According to PBEsol, perovskite CaTiO3 with 2 Nd for Ca and 1 Ca vacancy in 8 formula units (lowest arrangement found, stress-free, space group Pmm2, pseudocubic axes a ≤ b ≤ c) (remark: not checked against measurements) has an a of 3.799 Å, a lattice parameter b of 3.810 Å, a unit-cell dimension c of 3.865 Å and a formula-unit volume of 55.95 Å3.